{"formula": "AlN", "case": "Li(Al)–Li(Al) complex, charge -1, spin 1/2, about C1 symmetry, nucleus: N with 1 N at 1.40 Å, 1 Li at 1.95 Å and 2 Al at 1.95 Å, with the most spin", "xc": "HSE06", "remark": "the ground state is unsure", "atomic p spin population ρ_p (PAW sphere) [electrons]": 0.300}
{"formula": "HfO2", "sg": "Pca21", "case": "Ta(Hf)–Zr(Hf) complex, charge -1, spin 1, about C1 symmetry, nucleus: O with 2 Hf at 2.03 to 2.10 Å and 1 Zr at 2.16 Å, 3.56 Å from the atom with the most spin", "xc": "HSE06", "remark": "the electron may be partly the host's own", "atomic p spin population ρ_p (PAW sphere) [electrons]": 0.010}
{"formula": "sinoite (Si2N2O)", "case": "B(Si)–P(Si) complex, charge +1, spin 1/2, about C1 symmetry, nucleus: N with 3 Si at 1.70 to 1.75 Å, 2.74 Å from the atom with the most spin", "xc": "HSE06", "remark": "not fully relaxed", "atomic p spin population ρ_p (PAW sphere) [electrons]": 0.031}
{"formula": "cubic Y2O3", "case": "Al(Y)–Zr(Y) complex, charge 0, spin 1/2, on the Y site with 6 O at a mean 2.28 Å and the Y site with 6 O at a mean 2.28 Å, about C1 symmetry, nucleus: O with 4 Y at 2.23 to 2.29 Å, 2.27 Å from the atom with the most spin", "xc": "HSE06", "atomic p spin population ρ_p (PAW sphere) [electrons]": 0.014}
{"formula": "zircon-type HfSiO4", "case": "La(Hf)–Vac(O) complex, charge 0, spin 1/2, about Cs symmetry, nucleus: O with 1 Si at 1.61 Å, 1 Hf at 2.16 Å and 1 La at 2.31 Å, 5.65 Å from the atom with the most spin", "xc": "HSE06", "remark": "this charge is never the stable one", "atomic p spin population ρ_p (PAW sphere) [electrons]": 0.004}
{"formula": "quartz (SiO2)", "sg": "P3221", "case": "N(O)–Na(i) complex, charge +1, spin 1/2, about C1 symmetry, nucleus: O with 2 Si at 1.61 Å, 2.67 Å from the atom with the most spin", "xc": "HSE06", "atomic p spin population ρ_p (PAW sphere) [electrons]": 0.020}
{"formula": "ordered Hf0.5Zr0.5O2", "sg": "Pc", "case": "Ag(Hf), polar orthorhombic phase, Hf and Zr in alternate (001) planes, charge +1, spin 1, about C1 symmetry, nucleus: O with 1 Ag at 2.06 Å, 1 Hf at 2.20 Å and 2 Zr at 2.20 to 2.34 Å, 2.52 Å from the atom with the most spin", "xc": "HSE06", "remark": "a lower, rearranged state exists", "atomic p spin population ρ_p (PAW sphere) [electrons]": 0.077}
{"formula": "rutile GeO2", "sg": "P42/mnm", "case": "As on Ge's site next to F on O's site, charge +1, spin 1/2, about Cs symmetry, nucleus: O with 2 Ge at 1.86 to 1.93 Å and 1 As at 1.90 Å, 1.9 Å from the atom with the most spin", "xc": "HSE06", "remark": "this charge is never the stable one", "atomic p spin population ρ_p (PAW sphere) [electrons]": 0.094}
{"formula": "beta-Si3N4", "case": "Rh(Si), charge -2, spin 3/2, about Cs symmetry, nucleus: N with 2 Si at 1.64 Å and 1 Rh at 2.04 Å, 2.04 Å from the atom with the most spin, mean of 2 alike", "xc": "HSE06", "atomic p spin population ρ_p (PAW sphere) [electrons]": 0.066}
{"formula": "InGaZnO4", "sg": "P2/m", "case": "Au on Ga's site, Ga and Zn ordered in rows, charge -1, spin 1/2, about Cs symmetry, nucleus: O with 1 Ga at 1.82 Å, 2 Zn at 1.92 to 2.12 Å and 1 Au at 2.26 Å, 2.26 Å from the atom with the most spin, mean of 2 alike", "xc": "HSE06", "atomic p spin population ρ_p (PAW sphere) [electrons]": 0.082}
{"formula": "α-Al2O3", "sg": "R-3c", "case": "Ca(Al)–F(O) complex, charge +1, spin 1/2, about C1 symmetry, nucleus: O with 3 Al at 1.86 to 1.95 Å, 1 O at 2.12 Å and 1 Ca at 2.13 Å, 2.12 Å from the atom with the most spin", "xc": "HSE06", "atomic p spin population ρ_p (PAW sphere) [electrons]": 0.369}
{"formula": "monoclinic ZrO2", "case": "Cl(O)–Sc(Zr) complex, charge +1, spin 1/2, on the O site with 3 Zr at a mean 2.09 Å, about C1 symmetry, nucleus: O with 3 Zr at 2.04 to 2.17 Å, 2.65 Å from the atom with the most spin", "xc": "HSE06", "remark": "this charge is never the stable one", "atomic p spin population ρ_p (PAW sphere) [electrons]": 0.043}
{"formula": "ZnO", "case": "Cu(Zn)–Vac(O) complex, charge 0, spin 1/2, about Cs symmetry, nucleus: O with 1 Cu at 1.91 Å and 3 Zn at 2.00 Å, 1.91 Å from the atom with the most spin", "xc": "HSE06", "remark": "this charge is never the stable one", "atomic p spin population ρ_p (PAW sphere) [electrons]": 0.092}
{"formula": "hexagonal La2O3", "case": "Si(La)–Zr(La) complex, charge +1, spin 1/2, about Cs symmetry, nucleus: O with 5 La at 2.45 to 2.89 Å, 3.31 Å from the atom with the most spin, mean of 2 alike", "xc": "HSE06", "remark": "this charge is never the stable one", "atomic p spin population ρ_p (PAW sphere) [electrons]": 0.006}
{"formula": "h-BN", "sg": "P63/mmc", "case": "C on B's site next to C on N's site, at the measured lattice, charge +1, spin 1/2, about C2v symmetry, nucleus: N with 1 C at 1.36 Å and 2 B at 1.48 to 1.51 Å, 2.41 Å from the atom with the most spin, mean of 2 alike", "xc": "HSE06", "atomic p spin population ρ_p (PAW sphere) [electrons]": 0.051}
{"formula": "beta-Ga2O3", "case": "Vac(O)–Vac(O) complex, charge +1, spin 1/2, on the O site with 3 Ga at a mean 1.91 Å and the O site with 3 Ga at a mean 1.87 Å, about C1 symmetry, nucleus: O with 4 Ga at 1.91 to 2.08 Å, 4.23 Å from the atom with the most spin", "xc": "HSE06", "remark": "this charge is never the stable one", "atomic p spin population ρ_p (PAW sphere) [electrons]": 0.016}
{"formula": "MgO", "sg": "Fm-3m", "case": "Li on Mg's site next to Li on Mg's site, charge -1, spin 1/2, about C2v symmetry, nucleus: O with 4 Mg at 2.09 to 2.13 Å and 2 Li at 2.33 to 2.34 Å, with the most spin", "xc": "HSE06", "remark": "HSE06, which gave the structure, may spread the hole too far", "atomic p spin population ρ_p (PAW sphere) [electrons]": 0.585}
{"formula": "rutile TiO2", "case": "Ni(Ti), charge +2, spin 1, about Cs symmetry, nucleus: O with 1 Ni at 1.87 Å and 2 Ti at 1.92 to 2.09 Å, 2.62 Å from the atom with the most spin", "xc": "HSE06", "remark": "a lower, rearranged state exists; the ground state is unsure", "atomic p spin population ρ_p (PAW sphere) [electrons]": 0.040}
{"formula": "wurtzite GaN", "sg": "P63mc", "case": "Fe on Ga's site next to Mg on Ga's site, charge -1, spin 5/2, about Cs symmetry, nucleus: N with 3 Ga at 1.94 Å and 1 Fe at 1.98 Å, 1.98 Å from the atom with the most spin, mean of 2 alike", "xc": "HSE06", "atomic p spin population ρ_p (PAW sphere) [electrons]": 0.094}
{"formula": "zircon (ZrSiO4)", "case": "Y(Zr), charge +1, spin 1, about C1 symmetry, nucleus: O with 1 Si at 1.66 Å and 2 Zr at 2.13 to 2.81 Å, 5.08 Å from the atom with the most spin", "xc": "HSE06", "atomic p spin population ρ_p (PAW sphere) [electrons]": 0.475}